crystal; space group; case; method; remark; axial hyperfine parameter b for ¹⁸³W (with A∥ = a + 2b) [MHz]
HfZrO4; Pc, no. 7; nearest-neighbor N_O–W_Hf pair, polar orthorhombic phase, Hf and Zr in alternate (001) planes, charge 0, spin 1/2, on the O site with 2 Hf and 1 Zr at a mean 2.11 Å, about C1 symmetry, nucleus: W with 1 N at 1.77 Å and 5 O at 1.99 to 2.30 Å, part of the defect and with the most spin; DD-PBE0 on HSE06 geometries; "transition-metal guests' couplings missed their lab check; the orbital term is left out, and may be large; the isotropic part lacks core polarization"; -35.5
monoclinic InGaZnO4; P2/m, no. 10; nearest-neighbor W_In–V_In pair, Ga and Zn ordered in rows, charge -1, spin 1/2, on the In site with 6 O at a mean 2.19 Å and the In site with 6 O at a mean 2.19 Å, about C1 symmetry, nucleus: W with 6 O at 1.81 to 2.16 Å, part of the defect and with the most spin; HSE; "transition-metal guests' couplings missed their lab check; sensitive to the k-mesh; the orbital term is left out, and may be large; the isotropic part lacks core polarization; in a test radical the isotropic part was over 25% off the all-electron value"; -34.7